Relaxed structures from a DFT study of these cases:
- W on Ga's site with added F near the interface of amorphous HfO2 on amorphous InGaZnO4
- W on Ga's site near the interface of amorphous HfO2 on amorphous InGaZnO4

They can include metastable forms and reference structures, such as a clean host or a free molecule. Learned potentials proposed many of the starting structures, and made any amorphous part.

A periodic cell (Ga19Hf40In20O160WZn20, charge +1, net moment 2 μB), relaxed in r2SCAN:
260
Lattice="11 0 0 0 11 0 0 0 26.3517" pbc="T T T"
O 7.865 1.043 0.029
O 6.038 8.412 0.09
In 1.724 9.33 0.226
O 5.185 0.09 0.441
O 4.379 5.713 0.424
Ga 0.88 4.363 0.705
O 3.435 8.279 0.665
In 9.505 2.187 0.845
O 10.377 5.604 0.842
Zn 5.218 2.026 0.949
O 0.195 7.986 1.121
Zn 6.926 7.452 1.536
O 7.625 9.795 1.52
O 7.152 5.408 1.66
In 4.866 9.576 1.809
In 9.703 9.616 1.81
In 1.891 1.077 1.879
O 0.764 10.314 1.855
Zn 7.257 0.608 2.041
O 0.785 2.886 1.988
O 1.823 5.413 1.983
Ga 8.984 5.507 2.137
O 3.667 2.2 2.174
In 3.632 6.612 2.183
O 8.743 7.436 2.203
O 6.627 2.44 2.281
Ga 0.654 6.823 2.49
O 9.246 0.91 2.632
O 9.222 3.687 2.596
Zn 6.094 4.189 2.798
O 5.353 7.751 2.78
O 3.244 10.508 2.791
Zn 2.907 3.798 2.897
O 1.996 7.868 3.145
O 5.863 10.889 3.396
O 4.479 4.908 3.458
O 10.421 5.989 3.622
Ga 1.715 9.67 3.562
Zn 4.273 1.008 3.683
Zn 8.146 2.448 3.779
In 0.056 3.88 3.764
O 10.227 9.311 3.895
O 1.231 0.634 4.076
In 9.031 7.632 4.354
In 10.199 0.386 4.565
O 1.931 4.013 4.583
O 7.628 5.995 4.616
In 5.745 7.154 4.753
Ga 6.851 10.381 4.833
O 6.753 3.147 4.985
O 3.653 6.811 4.977
O 7.251 8.636 4.987
O 10.153 2.663 5.176
O 8.2 0.639 5.255
O 3.748 1.828 5.361
O 2.209 9.519 5.41
In 3.565 4.787 5.578
Ga 7.139 4.691 5.817
In 2.071 0.688 6.053
Zn 5.434 2.109 6.112
Ga 3.025 8.039 6.131
O 5.982 0.061 6.337
O 5.553 5.481 6.341
O 9.841 7.577 6.458
O 0.023 10.753 6.475
O 4.793 8.385 6.807
Ga 10.59 3.141 6.901
Zn 0.474 8.92 6.868
Ga 7.758 0.944 7.099
O 1.737 7.53 7.335
O 8.183 4.79 7.362
O 10.78 4.934 7.379
Ga 4.919 10.091 7.487
O 0.993 2.028 7.562
O 2.98 4.628 7.593
W 9.323 6.332 7.637
O 6.492 2.214 7.742
Zn 5.701 6.859 7.732
O 3.215 10.788 7.692
O 9.223 2.184 7.795
Zn 1.46 5.77 8.106
O 8.528 10.569 8.067
In 10.457 0.474 8.382
O 7.614 7.203 8.353
O 0.652 9.667 8.946
In 7.87 3.412 9.038
Zn 2.07 2.338 9.109
O 5.806 10.351 9.064
Ga 3.94 4.657 9.206
Ga 2.452 10.09 9.236
O 4.714 6.354 9.287
O 10.18 6.545 9.275
In 7.64 9.14 9.262
Zn 5.59 1.407 9.419
O 3.972 2.816 9.534
O 3.653 8.887 9.943
O 2.369 5.546 10.138
O 6.359 4.412 10.22
O 2.265 0.571 10.276
O 7.32 1.828 10.274
O 10.273 0.484 10.457
O 9.243 3.919 10.615
In 6.301 6.458 10.746
Ga 3.046 7.263 10.696
O 9.198 8.991 10.722
Ga 10.995 9.361 10.689
Ga 9.683 5.713 10.838
O 1.308 2.842 10.872
O 6.455 8.609 10.972
Ga 4.976 9.838 11
O 5.109 0.693 11.236
O 1.391 8.087 11.206
In 8.421 0.58 11.407
In 3.494 1.914 11.547
Zn 0.817 0.945 11.631
Ga 1.647 4.459 11.662
O 8.213 6.394 11.689
Zn 6.752 3.269 11.778
O 0.056 5.396 11.982
O 4.465 6.759 11.953
O 3.411 3.951 12.188
O 0.281 9.974 12.496
In 9.805 3.274 12.565
In 8.555 8.371 12.653
O 4.263 9.501 12.706
O 7.893 2.133 12.914
Ga 4.386 5.235 12.97
Ga 1.072 8.316 13.072
O 8.095 10.456 13.078
O 2.547 1.045 13.209
O 10.707 1.549 13.191
O 6.117 4.527 13.206
O 2.017 6.658 13.516
O 10.39 7.561 13.526
Zn 5.435 8.268 13.473
O 1.046 3.874 13.593
Zn 7.69 5.765 13.789
O 7.109 7.583 13.85
Zn 10.202 10.731 13.924
O 9.341 4.648 14.04
Zn 3.282 10.362 14.095
Hf 0.205 5.738 14.199
Hf 1.412 2.107 14.508
Hf 7.385 0.955 14.663
O 1.872 8.882 14.726
O 4.226 5.508 14.799
O 5.619 2.245 15.077
Hf 2.985 7.13 15.323
O 4.672 8.248 15.307
Hf 5.648 4.22 15.438
O 8.928 10.873 15.425
O 0.615 0.305 15.458
O 8.391 2.362 15.729
O 7.31 5.208 15.746
O 6.047 10.819 15.728
O 2.856 2.644 15.829
O 0.055 2.792 15.935
O 1.615 5.643 15.87
O 10.161 6.018 15.97
O 3.28 10.792 15.988
Hf 9.172 4.261 16.25
Hf 4.501 1.26 16.536
Hf 9.97 1.156 16.581
Hf 1.29 9.76 16.709
Hf 5.839 9.018 16.775
O 7.514 8.031 16.914
O 2.378 7.875 17.145
O 10.797 8.274 17.123
O 5.339 4.258 17.358
Hf 1.757 3.378 17.495
Hf 0.576 6.427 17.488
O 10.872 4.334 17.676
O 10.504 10.62 17.811
O 5.072 7.389 17.882
O 5.844 1.462 18.032
O 8.289 4.592 18.002
Hf 6.744 6.096 18.147
Hf 9.028 8.748 18.131
O 3.455 2.271 18.248
O 9.316 1.976 18.306
O 2.264 10.29 18.319
O 5.092 9.915 18.497
O 7.953 10.399 18.532
O 2.105 5.153 18.57
O 1.016 2.007 18.673
Hf 3.532 8.502 19.007
Hf 5.203 3.204 19.161
O 8.113 7.179 19.193
Hf 9.828 3.761 19.331
O 10.575 6.135 19.331
Hf 9.672 0.405 19.645
Hf 6.306 0.25 19.736
Hf 2.547 0.847 19.68
O 5.841 5.284 19.701
O 1.645 7.774 19.673
O 9.969 8.971 19.958
O 6.836 2.494 20.157
O 4.548 1.274 20.36
Hf 1.377 5.77 20.394
O 0.521 0.168 20.603
O 8.639 4.77 20.562
O 4.255 7.593 20.64
O 2.989 9.922 20.593
O 0.418 4.038 20.737
O 9.695 2.183 20.767
O 4.144 3.834 20.782
O 8.097 0.165 20.903
Hf 9.247 6.685 20.925
Hf 0.783 9.126 21.036
O 2.264 2 21.379
O 5.971 9.924 21.427
Hf 4.668 5.723 21.582
Hf 7.506 3.542 21.73
O 0.154 7.032 21.749
O 7.888 7.832 21.844
Hf 0.379 2.236 21.877
O 2.546 5.947 21.992
Hf 4.171 9.225 22.241
Hf 4.111 2.336 22.314
O 6.507 5.211 22.281
Hf 7.885 9.78 22.38
O 2.071 8.698 22.593
O 10.066 9.554 22.555
O 4.012 0.223 22.823
O 6.143 2.414 22.862
O 8.959 5.673 22.871
O 5.076 7.394 23.08
O 8.691 2.92 23.248
O 4.144 4.293 23.198
O 0.608 0.816 23.448
O 0.396 3.402 23.517
Hf 1.521 6.978 23.456
Hf 7.244 6.732 23.558
O 8.509 0.129 23.986
O 7.255 8.766 24.106
O 3.255 2.125 24.285
Hf 9.692 4.426 24.342
Hf 10.389 10.424 24.357
O 6.11 0.3 24.536
O 3.942 9.266 24.498
Hf 7.3 1.987 24.557
O 0.083 6.033 24.592
O 2.94 6.339 24.7
Hf 4.113 0.24 24.849
O 5.881 5.843 24.869
O 0.605 8.636 24.879
Hf 1.197 2.067 25
Hf 3.994 4.354 25.162
O 8.469 6.352 25.27
Hf 4.566 7.421 25.3
O 8.254 3.586 25.623
O 5.572 3.07 25.692
Hf 7.256 10.029 25.774
O 10.78 0.811 25.915
O 10.754 3.351 25.916
Hf 10.139 7.284 25.863
O 9.293 9.269 25.892
O 2.261 3.695 26.004
O 2.372 0.399 26.099
Zn 6.843 4.808 26.204

A periodic cell (Ga19Hf40In20O160WZn20, charge +3), relaxed in r2SCAN:
260
Lattice="11 0 0 0 11 0 0 0 26.3517" pbc="T T T"
O 7.808 1.065 0.032
O 6.072 8.366 0.113
In 1.813 9.344 0.264
O 5.289 10.974 0.342
Ga 0.889 4.527 0.692
O 3.485 8.182 0.742
In 9.425 2.239 0.802
O 4.483 5.094 0.822
Zn 5.489 1.89 0.866
O 10.379 5.683 0.86
O 0.271 8.05 1.183
Zn 7.075 7.596 1.616
O 7.631 9.788 1.556
O 7.293 5.508 1.689
In 1.947 1.156 1.758
In 4.924 9.564 1.812
O 3.847 2.063 1.947
Zn 3.238 3.87 1.897
O 1.869 5.66 1.947
In 9.738 9.656 1.861
O 0.795 10.404 1.851
Zn 7.365 0.606 2.147
O 1.184 3.124 2.069
O 6.788 2.49 2.279
Zn 6 4.25 2.35
Ga 9.094 5.559 2.253
In 3.778 6.55 2.3
O 8.855 7.494 2.339
O 9.331 0.898 2.575
O 9.39 3.707 2.59
Ga 0.702 6.96 2.605
O 3.278 10.584 2.625
O 5.461 7.75 2.812
O 4.433 4.478 3.381
O 5.867 10.929 3.372
O 1.862 8.067 3.498
Ga 1.76 9.946 3.537
Zn 4.29 1.104 3.61
O 10.512 6.005 3.685
Zn 8.2 2.622 3.796
In 0.228 3.876 3.793
O 10.222 9.362 3.963
O 1.272 0.802 4.073
In 9.118 7.64 4.509
In 10.229 0.418 4.566
O 3.721 6.586 4.551
O 7.76 5.976 4.773
In 5.826 7.119 4.819
Ga 6.867 10.337 4.772
O 7.294 8.614 4.99
O 10.137 2.608 5.092
O 8.216 0.553 5.228
O 2.683 9.823 5.21
O 3.805 2.035 5.338
O 6.977 3.022 5.252
O 1.603 4.279 5.256
In 3.682 4.406 5.306
Ga 2.787 7.984 5.291
Ga 7.172 4.673 5.918
In 2.158 0.725 6.08
Zn 5.55 1.967 6.102
O 5.499 5.378 6.171
O 5.923 10.949 6.258
O 4.587 8.179 6.431
O 0.196 10.713 6.441
O 1.596 7.442 6.576
Zn 1.345 5.553 6.749
O 9.773 7.46 6.728
Ga 10.543 3.027 6.829
Zn 0.414 8.858 6.931
Ga 7.84 0.728 7.074
O 10.554 4.838 7.21
Ga 4.81 9.815 7.223
O 3.139 5.022 7.447
Zn 4.516 6.563 7.462
O 0.961 2.017 7.569
O 8.054 4.755 7.614
O 8.733 10.221 7.707
O 3.29 10.787 7.705
O 6.51 1.921 7.843
O 9.21 2.05 7.779
W 9.263 6.216 7.929
In 10.477 0.338 8.353
O 7.825 7.126 8.677
O 5.704 9.82 8.813
O 0.76 9.539 8.903
In 7.785 3.115 9.077
Zn 1.81 2.335 9.25
Ga 3.702 4.685 9.231
Ga 2.517 10.119 9.235
Zn 5.799 0.8 9.27
O 4.799 6.203 9.286
In 7.731 9.32 9.31
O 10.261 6.27 9.381
O 3.66 2.897 9.54
O 7.658 0.439 9.817
O 3.525 8.797 10.062
O 2.213 0.589 10.281
O 6.436 4.194 10.269
O 10.384 0.248 10.44
O 2.421 5.524 10.354
In 6.497 6.348 10.476
O 9.439 8.528 10.712
Ga 0.052 9.448 10.712
O 8.748 2.906 10.934
Ga 2.947 7.221 10.897
O 5.043 0.483 10.963
O 0.993 2.879 10.97
O 6.562 8.558 11.004
Ga 4.972 9.622 11.011
O 1.179 7.909 11.233
Ga 10.088 6.719 11.271
In 3.619 1.84 11.469
In 8.581 0.835 11.569
Ga 1.753 4.4 11.722
O 8.263 6.275 11.678
Zn 0.86 0.886 11.752
O 0.063 5.3 11.932
Zn 6.9 3.383 11.96
O 4.502 6.734 11.975
In 10.144 3.429 12.341
O 3.482 3.81 12.265
In 8.227 8.425 12.562
O 0.376 9.972 12.557
O 4.265 9.45 12.732
O 7.197 1.782 12.936
Ga 4.45 5.179 12.948
O 8.337 10.405 13.048
O 2.525 1.061 13.138
O 10.525 1.539 13.142
Ga 0.994 8.298 13.134
O 10.298 7.403 13.238
O 6.172 4.568 13.307
O 1.978 6.644 13.517
Zn 5.304 8.059 13.503
O 1.087 3.828 13.611
Zn 7.792 5.77 13.77
O 7.042 7.537 13.926
O 9.385 4.555 13.996
Zn 10.111 10.684 13.957
Zn 3.267 10.331 14.083
Hf 0.218 5.651 14.217
Hf 1.365 2.015 14.542
Hf 7.221 0.984 14.768
O 4.2 5.495 14.782
O 1.77 8.807 14.786
O 5.508 2.284 15.23
O 4.598 8.234 15.34
O 0.49 0.259 15.422
Hf 2.942 7.092 15.361
Hf 5.655 4.265 15.478
O 8.777 10.882 15.505
O 8.296 2.411 15.743
O 5.869 10.803 15.75
O 7.338 5.238 15.752
O 2.757 2.595 15.852
O 10.998 2.769 15.924
O 1.604 5.587 15.899
O 10.158 6.035 15.92
O 3.115 10.815 15.931
Hf 9.139 4.266 16.242
Hf 4.398 1.23 16.592
Hf 9.87 1.155 16.578
Hf 1.244 9.768 16.731
Hf 5.799 8.997 16.796
O 7.486 8.033 16.974
O 2.328 7.865 17.178
O 10.746 8.278 17.156
O 5.361 4.377 17.409
Hf 1.712 3.403 17.501
Hf 0.541 6.434 17.501
O 10.84 4.362 17.656
O 10.483 10.652 17.836
O 5.035 7.409 17.92
O 5.805 1.49 18.04
O 8.291 4.639 18.025
Hf 6.75 6.123 18.181
Hf 9.004 8.776 18.179
O 9.293 2.02 18.312
O 3.424 2.313 18.258
O 2.258 10.329 18.319
O 5.056 9.952 18.489
O 2.073 5.173 18.586
O 7.941 10.442 18.576
O 0.985 2.063 18.729
Hf 3.503 8.525 19.024
Hf 5.189 3.242 19.151
O 8.114 7.209 19.241
Hf 9.824 3.818 19.343
O 10.585 6.141 19.359
Hf 6.296 0.294 19.743
Hf 9.655 0.467 19.656
Hf 2.511 0.884 19.697
O 1.642 7.804 19.726
O 5.867 5.318 19.765
O 9.967 8.942 20.009
O 6.824 2.524 20.138
O 4.522 1.316 20.366
Hf 1.391 5.795 20.426
O 0.491 0.201 20.634
O 8.653 4.829 20.6
O 2.959 9.96 20.617
O 4.254 7.639 20.667
O 9.667 2.24 20.775
O 4.114 3.886 20.765
O 0.411 4.077 20.781
O 8.097 0.205 20.94
Hf 9.273 6.749 20.953
Hf 0.769 9.148 21.094
O 2.242 2.039 21.397
O 5.967 9.964 21.437
Hf 4.694 5.751 21.577
Hf 7.506 3.572 21.707
O 0.184 7.047 21.805
Hf 0.356 2.268 21.885
O 7.889 7.872 21.893
O 2.572 5.963 22.039
Hf 4.163 9.282 22.222
Hf 4.101 2.388 22.281
O 6.522 5.245 22.336
Hf 7.877 9.835 22.419
O 2.09 8.704 22.638
O 10.085 9.568 22.606
O 3.989 0.282 22.819
O 6.145 2.427 22.812
O 8.986 5.741 22.922
O 5.081 7.44 23.104
O 8.692 2.976 23.239
O 4.193 4.335 23.189
O 0.605 0.865 23.472
O 0.393 3.441 23.546
Hf 1.583 6.976 23.507
Hf 7.261 6.768 23.566
O 8.551 0.149 24.017
O 7.232 8.785 24.138
O 3.254 2.215 24.284
Hf 9.724 4.459 24.338
O 6.156 0.277 24.433
Hf 10.422 10.453 24.395
Hf 7.29 2.002 24.511
O 3.951 9.347 24.506
O 0.123 6.062 24.643
Hf 4.161 0.345 24.818
O 3.017 6.367 24.85
O 0.652 8.664 24.941
Hf 1.197 2.129 25.007
O 5.818 5.863 24.986
Hf 4.105 4.296 25.149
Hf 4.604 7.567 25.214
O 8.478 6.418 25.307
O 5.595 2.893 25.554
O 8.274 3.611 25.628
Hf 7.246 10.054 25.787
O 10.786 0.893 25.945
Hf 10.19 7.341 25.912
O 9.317 9.3 25.941
O 2.392 0.409 26.045
O 10.791 3.414 25.99
O 2.298 3.765 26.039
Zn 7.111 5.067 26.177

A periodic cell (Ga19Hf40In20O160WZn20, charge +2, net moment 1 μB), relaxed in r2SCAN:
260
Lattice="11 0 0 0 11 0 0 0 26.3517" pbc="T T T"
O 7.817 1.052 0.009
O 6.062 8.354 0.108
In 1.795 9.349 0.268
O 5.286 10.982 0.339
Ga 0.894 4.502 0.73
O 4.378 5.266 0.673
O 3.467 8.196 0.742
In 9.403 2.245 0.819
O 10.386 5.666 0.846
Zn 5.539 1.906 0.863
O 0.256 8.052 1.189
O 7.626 9.786 1.54
Zn 7.033 7.488 1.57
O 7.248 5.406 1.727
In 1.964 1.174 1.763
Zn 3.379 3.901 1.783
In 4.948 9.56 1.806
In 9.735 9.651 1.847
O 3.884 2.081 1.932
O 0.802 10.412 1.853
O 1.856 5.652 1.983
O 1.197 3.112 2.079
Zn 7.382 0.572 2.174
O 6.895 2.448 2.225
Ga 9.08 5.532 2.213
In 3.772 6.558 2.3
O 8.818 7.457 2.272
O 9.351 0.888 2.596
O 9.421 3.697 2.586
Ga 0.697 6.969 2.614
O 3.297 10.599 2.599
Zn 6.239 4.129 2.823
O 5.46 7.751 2.804
O 4.477 4.531 3.33
O 5.87 10.919 3.379
O 1.845 8.085 3.514
Ga 1.802 9.959 3.53
Zn 4.296 1.099 3.6
O 10.49 6.016 3.676
In 0.252 3.893 3.788
Zn 8.346 2.51 3.85
O 10.169 9.339 3.942
O 1.286 0.789 4.073
O 3.702 6.588 4.55
In 9.088 7.614 4.467
In 10.255 0.369 4.586
O 7.72 5.97 4.715
In 5.806 7.139 4.819
Ga 6.878 10.342 4.782
O 6.883 3.119 5.036
O 7.295 8.617 5.001
O 10.148 2.603 5.083
O 8.216 0.597 5.225
O 2.741 9.834 5.198
O 3.813 2.056 5.301
O 1.607 4.288 5.266
In 3.684 4.408 5.276
Ga 2.781 7.992 5.303
Ga 7.165 4.683 5.9
In 2.178 0.733 6.08
Zn 5.569 1.984 6.051
O 5.492 5.383 6.167
O 5.928 10.956 6.258
O 4.585 8.173 6.436
O 0.216 10.696 6.441
O 1.596 7.448 6.592
O 9.762 7.449 6.724
Ga 10.554 3.027 6.827
Zn 1.359 5.553 6.767
Zn 0.392 8.843 6.954
Ga 7.847 0.724 7.095
O 10.563 4.839 7.214
Ga 4.806 9.817 7.212
O 3.144 5.021 7.457
Zn 4.513 6.556 7.47
O 0.968 2.015 7.571
O 8.058 4.749 7.573
O 8.755 10.21 7.692
O 3.297 10.797 7.713
O 6.511 1.96 7.786
O 9.216 2.053 7.774
W 9.268 6.207 7.925
In 10.491 0.347 8.355
O 7.824 7.111 8.677
O 5.705 9.827 8.803
O 0.761 9.544 8.915
In 7.779 3.121 9.072
Zn 5.77 0.824 9.219
Ga 3.705 4.684 9.237
Ga 2.52 10.126 9.241
Zn 1.816 2.338 9.255
O 4.779 6.227 9.307
In 7.728 9.32 9.288
O 10.262 6.267 9.383
O 3.667 2.895 9.553
O 7.649 0.479 9.748
O 3.53 8.811 10.076
O 2.216 0.593 10.295
O 6.429 4.209 10.264
O 2.42 5.521 10.364
O 10.366 0.25 10.452
In 6.503 6.358 10.469
O 9.443 8.526 10.716
Ga 0.051 9.45 10.718
O 5.065 0.496 10.941
O 8.734 2.909 10.95
Ga 2.959 7.222 10.885
O 0.983 2.883 10.977
O 6.573 8.57 10.999
Ga 4.984 9.638 11.01
O 1.186 7.911 11.239
Ga 10.089 6.719 11.271
In 8.532 0.833 11.533
In 3.637 1.838 11.48
Ga 1.753 4.399 11.73
O 8.266 6.278 11.689
Zn 0.855 0.893 11.75
O 0.062 5.302 11.944
Zn 6.887 3.391 11.955
O 4.497 6.75 11.996
In 10.141 3.425 12.343
O 3.483 3.812 12.277
In 8.23 8.432 12.559
O 0.378 9.976 12.563
O 4.3 9.485 12.743
O 7.173 1.781 12.93
Ga 4.45 5.186 12.952
O 8.329 10.421 13.034
Ga 0.999 8.3 13.136
O 2.537 1.063 13.151
O 10.558 1.554 13.174
O 10.303 7.409 13.25
O 6.172 4.572 13.316
O 1.976 6.646 13.532
Zn 5.31 8.068 13.502
O 1.093 3.838 13.622
Zn 7.794 5.777 13.767
O 7.051 7.548 13.933
Zn 10.109 10.7 13.941
O 9.385 4.555 14.004
Zn 3.272 10.338 14.088
Hf 0.216 5.655 14.22
Hf 1.365 2.02 14.538
Hf 7.221 0.983 14.761
O 4.199 5.494 14.791
O 1.78 8.815 14.787
O 5.51 2.284 15.235
O 4.602 8.233 15.342
O 0.499 0.264 15.431
Hf 2.943 7.092 15.365
Hf 5.656 4.265 15.478
O 8.784 10.883 15.492
O 8.298 2.41 15.738
O 7.337 5.241 15.757
O 5.877 10.805 15.754
O 2.76 2.594 15.861
O 0.003 2.771 15.936
O 1.603 5.589 15.908
O 10.156 6.036 15.927
O 3.127 10.809 15.944
Hf 9.139 4.267 16.241
Hf 4.398 1.233 16.599
Hf 9.872 1.154 16.575
Hf 1.247 9.772 16.73
Hf 5.798 8.998 16.797
O 7.482 8.027 16.973
O 2.328 7.868 17.181
O 10.745 8.281 17.152
O 5.361 4.377 17.41
Hf 1.71 3.403 17.503
Hf 0.537 6.437 17.503
O 10.837 4.363 17.663
O 10.482 10.653 17.831
O 5.035 7.412 17.923
O 5.806 1.493 18.048
O 8.287 4.631 18.025
Hf 6.749 6.123 18.178
Hf 9.001 8.775 18.175
O 9.29 2.009 18.313
O 3.424 2.313 18.266
O 2.251 10.335 18.324
O 5.051 9.956 18.489
O 2.07 5.176 18.588
O 7.932 10.436 18.565
O 0.982 2.069 18.735
Hf 3.499 8.531 19.027
Hf 5.192 3.246 19.157
O 8.114 7.21 19.242
Hf 9.819 3.801 19.341
O 10.576 6.154 19.356
Hf 6.295 0.292 19.745
Hf 9.659 0.452 19.659
Hf 2.509 0.886 19.707
O 1.636 7.809 19.724
O 5.862 5.326 19.763
O 9.96 8.986 19.997
O 6.822 2.529 20.152
O 4.522 1.312 20.375
Hf 1.38 5.799 20.422
O 0.501 0.204 20.632
O 8.646 4.816 20.59
O 2.962 9.959 20.616
O 4.251 7.644 20.668
O 9.672 2.228 20.779
O 4.116 3.881 20.763
O 0.399 4.082 20.782
O 8.091 0.2 20.931
Hf 9.257 6.726 20.962
Hf 0.765 9.155 21.089
O 2.24 2.045 21.407
O 5.963 9.959 21.439
Hf 4.688 5.755 21.579
Hf 7.504 3.58 21.725
O 0.167 7.052 21.797
Hf 0.352 2.279 21.899
O 7.888 7.858 21.895
O 2.56 5.976 22.026
Hf 4.163 9.266 22.231
Hf 4.105 2.38 22.285
O 6.516 5.247 22.334
Hf 7.881 9.818 22.408
O 2.079 8.715 22.634
O 10.086 9.568 22.595
O 3.975 0.268 22.826
O 6.143 2.434 22.827
O 8.972 5.717 22.917
O 5.07 7.43 23.111
O 4.174 4.338 23.165
O 8.696 2.977 23.25
O 0.605 0.863 23.471
Hf 1.554 6.988 23.496
O 0.389 3.444 23.56
Hf 7.257 6.756 23.599
O 8.542 0.147 23.995
O 7.239 8.788 24.131
O 3.287 2.219 24.305
O 6.139 0.302 24.444
Hf 9.705 4.474 24.376
Hf 10.412 10.45 24.394
Hf 7.309 1.998 24.512
O 3.953 9.317 24.515
O 0.103 6.072 24.635
Hf 4.145 0.311 24.826
O 2.983 6.348 24.801
O 0.64 8.664 24.939
Hf 1.182 2.119 25.017
O 5.833 5.864 24.966
Hf 4.059 4.304 25.122
Hf 4.575 7.516 25.247
O 8.478 6.391 25.31
O 5.646 3.01 25.602
O 8.278 3.601 25.647
Hf 7.236 10.052 25.785
O 10.768 0.883 25.932
Hf 10.166 7.331 25.919
O 9.308 9.301 25.93
O 2.378 0.417 26.042
O 10.794 3.4 26.004
O 2.292 3.74 26.055
Zn 6.894 4.859 26.256
